Computed values

r2SCAN gives MoHf$_{2}$C$_{3}$ [C2/m] a heat of formation of -0.7 eV/atom.
PBEsol gives 2H-CuAlO2 [P63/mmc] a heat of formation of -2.1 eV/atom.
r2SCAN predicts that TiO2 [P-1] has a heat of formation of -3.2 eV/atom. When TiO2 (rutile, P42/mnm) is measured, the formation enthalpy is -944.75 kJ/mol (298.15 K, oxygen combustion calorimetry).
r2SCAN gives Mo2GaB2 [I-4m2] a heat of formation of -0.4 eV/atom.
r2SCAN gives BiPbBaSbO$_{6}$ [R3] a heat of formation of -1.8 eV/atom.
r2SCAN predicts that manganese disilicide [Fddd] has a heat of formation of -0.1 eV/atom.
r²SCAN+rVV10 gives LaSr$_{3}$Ba$_{4}$O$_{8}$ [I4/mmm] a heat of formation of -2.9 eV/atom.
r2SCAN predicts that Pt$_{4}$Ni$_{12}$Sc$_{6}$Si$_{7}$ [F-43m] has a heat of formation of -0.8 eV/atom.
r2SCAN gives Re$_{2}$Ca$_{2}$NaCsO$_{10}$ [P4/nmm] a heat of formation of -2.3 eV/atom.
HSE06+D3 gives InSbS$_{3}$ [Pnma] a heat of formation of -0.5 eV/atom.
r2SCAN predicts that Cs$_{2}$B$_{6}$H$_{6}$ [Fm-3m] has a heat of formation of -0.4 eV/atom.
r2SCAN predicts that CdZnSeS [Pna21] has a heat of formation of -0.8 eV/atom.
r2SCAN predicts that TaZr$_{2}$HfRa$_{4}$O$_{12}$ [P4/mmm] has a heat of formation of -3.4 eV/atom.
PBEsol gives B20 CoSi [P213] a heat of formation of -0.7 eV/atom. As measured, it has a formation enthalpy of -24 kcal/mol (FeSi type).
r²SCAN+U predicts that SnTiO$_{3}$ [P4$_{2}$/n] has a heat of formation of -2.5 eV/atom.
r²SCAN+U+rVV10 gives TaCo$_{2}$SbO$_{6}$ [P2$_{1}$] a heat of formation of -1.9 eV/atom.
r²SCAN+rVV10 gives W$_{3}$TeS$_{5}$ [Cm] a heat of formation of -0.8 eV/atom.
HSE06 gives Ir$_{2}$CuKS$_{4}$ [P-3m1] a heat of formation of -0.7 eV/atom.
r2SCAN gives Ni$_{23}$B$_{6}$ [Fm-3m] a heat of formation of -0.2 eV/atom.
r²SCAN+rVV10 gives titanium tribromide [Fddd] a heat of formation of -1.4 eV/atom. When TiBr3 (BiI3 type, R-3) is measured, the formation enthalpy is -131.5 kcal/mol (298 K).
optB86b-vdW predicts that GaRe$_{2}$Ge$_{2}$ [I4/mmm] has a heat of formation of 0.1 eV/atom.
r2SCAN predicts that Tb$_{3}$H$_{5}$Se$_{2}$ [P6$_{3}$/mmc] has a heat of formation of -1.3 eV/atom.
r2SCAN predicts that HfY$_{4}$N$_{5}$ [I4] has a heat of formation of -2.0 eV/atom.
r²SCAN+rVV10 gives Cs2Ni33Ge15 [P-3m1] a heat of formation of -0.2 eV/atom.